Formula	Symmetry	Case	Theory	Result
Li2MnF5	C2/c	neutral Li vacancy, 32-atom cell	AM05	calculated largest energy gap near the Fermi level 0.722 eV; calculated E_LUMO − E_HOMO 0.722 eV
BaSrMgGa2As4	Cm	-	SevenNet-0 (machine-learned potential)	average volume per atom 25.5 Å³/atom